IrH(CO)2* dissociation to Ir(CO)2* + H* at the (111) surface of iridium by r²SCAN+rVV10//rev-vdW-DF2 (remark: the same calculation in rev-vdW-DF2 missed its lab check) → activation barrier relative to the adsorbed reactant 0.18 eV
surface reaction Mo(NH2)F5(ads) → Mo(HF)(NH)F4(ads) on Mo/N-terminated β-Mo2N(001) by optB88-vdW//rev-vdW-DF2 (remark: the same calculation in rev-vdW-DF2 missed its lab check; only an estimate, as no saddle converged; further bonds break past the saddle; the top lies below the separated reactants or products) → activation barrier relative to the adsorbed reactant 0.74 eV
the reaction SiH3OH* → SiH3* + OH* on Ru/Si-terminated CsCl-type RuSi(110) by rev-vdW-DF2 (remark: this method missed its lab check; it probably has a faster way to split) → activation barrier relative to the adsorbed reactant 0.93 eV, E_a,app (from the gas-phase reactant) -0.83 eV
surface reaction SiCl3* → SiCl2* + Cl* on the Si-terminated PtSi(011) surface (axes b < a < c) by r²SCAN+rVV10//rev-vdW-DF2 (remark: the same calculation in rev-vdW-DF2 missed its lab check) → activation barrier relative to the adsorbed reactant 0.48 eV
elementary step C2H5* + * → CH3* + CH2* on Si-terminated TiSi2(111) in the C54 phase by r²SCAN+rVV10//rev-vdW-DF2 (remark: the same calculation in rev-vdW-DF2 missed its lab check) → activation barrier relative to the adsorbed reactant 2.03 eV
decomposition of chemisorbed or physisorbed Ti(CH3)(NH2)Cl3 to surface-bound Ti(CH3)(NH)Cl3 and H on N/Ti-terminated TiN(100) by optB88-vdW//rev-vdW-DF2 (remark: the same calculation in rev-vdW-DF2 missed its lab check) → activation barrier relative to the adsorbed reactant 1.41 eV
CH2C(ads) → CHC(ads) + H(ads) on Si-terminated tetragonal MoSi2(112) by RPBE//rev-vdW-DF2 (remark: the surface itself rearranges) → activation barrier relative to the adsorbed reactant 1.50 eV
decomposition of adsorbed CCHCHCO to adsorbed CHCHC and adsorbed CO on the Rh(211) surface by r²SCAN+rVV10//rev-vdW-DF2 (remark: the same calculation in rev-vdW-DF2 missed its lab check; the slab's lower magnetic state isn't used) → activation barrier relative to the adsorbed reactant 0.21 eV
H loss from cyclo[C(CH2CH3)CH2CH2CH2CH2]* to the surface, giving cyclo[C(CH2CH3)CH2CH2CH2CH]* + H*, on Ni(111) by optB88-vdW//rev-vdW-DF2 (remark: the same calculation in rev-vdW-DF2 missed its lab check) → activation barrier relative to the adsorbed reactant 0.40 eV
the reaction CH3O* → HCHO* + H* on Si-terminated TaSi2(10-12) by rev-vdW-DF2 (remark: this method missed its lab check) → activation barrier relative to the adsorbed reactant 1.55 eV
Ta(NH3)Cl3* → TaCl3* + NH3* on the N-terminated ε-TaN(10-11) surface by r²SCAN+rVV10//rev-vdW-DF2 (remark: the same calculation in rev-vdW-DF2 missed its lab check) → activation barrier relative to the adsorbed reactant 0.97 eV
cleavage of bromine from surface-bound AlH3Br, with AlH3 and Br both staying adsorbed, on Al3Ti(110) terminated by aluminum by rev-vdW-DF2 (remark: this method missed its lab check) → activation barrier relative to the adsorbed reactant 0.33 eV